Calculated properties

[SevenNet-l3i5 (machine-learned potential)] Sr8Sb5Te (No. 82), neutral vacancy on the strontium sublattice (V_{Sr}) (site 1 of 2), relative to the pure elements, supercell of 28 atoms: formation energy E_f = 2.49 eV
[DFT-PBEsol] TlAcI, neutral vacancy on the iodine sublattice (V_{I}) in a sheet, supercell of 24 atoms: total magnetization of the cell = 1 Bohr magnetons, maximum spin magnetic moment on a single atom = 0.061 Bohr magnetons
[r2SCAN-L] Ag4Pt3 (No. 146): average DOS within approximately ±0.4 eV of the Fermi level = 0.622 states/eV per atom
[DFT (LDA)] Ga2Co3Ge2 (No. 71) (remark: doubtful: it includes the strain energy of another functional's geometry): heat of formation = -0.26 eV atom⁻¹
[r2SCAN+rVV10] Ba2AuInO4 (P4/mmm), Al substituting for In, 1 in 4: substitutional energy = -3.68 eV
[DFT-HSE06] MgCd2Zn2Se5 (R3m): computed minimum direct band gap = 1.833 eV
[DFT-HSE06] Hf2S3 (No. 12), (010) face, slab thickness = 10.6 Å: computed band gap = 0.00 eV
[AK13] LiNbO3-type zinc metatitanate, manganese replacing zinc (Mn_{Zn}), 12.5% Mn doping: total magnetization of the cell = 5 Bohr magnetons, maximum spin magnetic moment on a single atom = 4.534 Bohr magnetons
[DFT-r2SCAN] AgMg5Ba6 (No. 65): unit-cell parameter a = 6.122 Å, length of lattice vector b = 18.47 Å, c = 8.594 Å, mass per unit volume = 3.599 g/cm3, mean nearest-neighbour (NN) spacing = 3.663 Å, minimum nearest-neighbour distance = 3.616 Å
[DFT-HSE06] Zr4CSb2As (No. 164), (11-20) face, slab thickness = 7.2 Å: average DOS within approximately ±0.2 eV of the Fermi level = 0.440 states/eV per atom
[DFT-HSE06] Ru4NbTa3 (No. 123): average DOS within approximately ±0.4 eV of the Fermi level = 0.595 states/eV per atom
[DFT-PBEsol] potassium aurate(III) (KAuO2) (No. 63), neutral vacancy on the potassium sublattice (V_{K}), supercell of 48 atoms (remark: doubtful: the moment doesn't fit the electron count, so bands are partly filled on this k-mesh): computed largest energy gap near the Fermi level = 1.501 eV, computed HOMO-LUMO gap = 0.000 eV
[DFT (LDA)] Zr2HfSeSTe4 (No. 8): average DOS within approximately ±0.4 eV of the Fermi level = 0.287 states/eV per atom
[DFT-PBEsol] orthorhombic antiperovskite Ba3SiO, neutral vacancy on the silicon sublattice (V_{Si}), relative to the pure elements, supercell of 40 atoms: formation energy E_f = 2.01 eV
[DFT-PBEsol] Sc6Sn2O (Fm-3m), neutral Sc vacancy, 36-atom cell: average DOS within approximately ±0.4 eV of the Fermi level = 1.103 states/eV per atom
[HISS] Ni2Co7Ir (No. 12), (100) face, slab thickness = 12.5 Å (remark: doubtful): work function Φ = 4.14 eV
[DFT-HSE06] Cd7PbS8 (No. 38): computed largest energy gap near the Fermi level = 1.395 eV, computed HOMO-LUMO gap = 1.395 eV
[PET-OMat-S (machine-learned potential)] AlSc3As4S16 (No. 82): heat of formation = -0.57 eV atom⁻¹
[HISS] Cs2AgCl (Cmcm), (001) surface, 9.8 Å film: ionization potential (IP) = 1.97 eV
[DFT-HSE06] CuCo3Mg2O6 (No. 6) (remark: not the ground state; doubtful): total magnetic moment per atom = 0.67 Bohr magnetons per atom
[DFT-r2SCAN] AgCsCl3 (No. 139), rubidium replacing cesium (Rb_{Cs}), 1 out of 6: average DOS within approximately ±0.4 eV of the Fermi level = 0.220 states/eV per atom
[HSE12] Cd3Mg2SSe4 (No. 44): computed largest energy gap near the Fermi level = 2.592 eV, computed HOMO-LUMO gap = 2.592 eV
[TM] InGaNAs (R3m) (remark: doubtful: it includes the strain energy of another functional's geometry): heat of formation = 0.05 eV atom⁻¹
[DFT-PBEsol] BiGa2SbO8 (No. 65), (010) face, slab thickness = 10.0 Å: surface energy = 0.59 J m-2